Simulation summary

NiAl<sub>2</sub>O<sub>5</sub> (#123)
functional: r²SCAN+U
net magnetic moment: 0.33 μB per atom

GeTeS (#9)
functional: r²SCAN+rVV10
volume: 29.2 Å³ per atom

Na<sub>3</sub>Os<sub>5</sub>Pb<sub>2</sub> (#147)
functional: r2SCAN
volume: 23.8 Å³ per atom

Zn<sub>3</sub>AlAs<sub>3</sub> (#156)
functional: PET-MAD, harmonic, on a structure that the potential relaxed and DFT didn't
lowest optical phonon at Γ (negative if imaginary) by a learned potential: -19 cm⁻¹
highest phonon at Γ without the LO shift by a learned potential: 346 cm⁻¹
lowest phonon among the waves that double the cell (negative if imaginary) by a learned potential: -19 cm⁻¹
most imaginary phonon (negative, or 0 if there is none) by a learned potential: -19 cm⁻¹
top of the phonon spectrum by a learned potential: 364 cm⁻¹

FeS (#129)
functional: PBEsol
shear modulus: 25 GPa
Young's modulus: 63 GPa

Ni<sub>2</sub>Sb<sub>2</sub>Te<sub>5</sub> (#143)
functional: r²SCAN+rVV10
net magnetic moment: 0.00 μB per atom

Sc<sub>3</sub>Co<sub>3</sub>Sn<sub>2</sub>Ge (#189)
functional: r2SCAN
largest atomic moment: 1.62 μB
magnetisation: 0.00 T
size of the spin polarisation at Fermi level: 0.00 %
lead of parallel spins over the best other order: -12.5 meV per magnetic atom

GeC<sub>2</sub>Br<sub>2</sub> (#164)
functional: r²SCAN+D4
volume: 22.8 Å³ per atom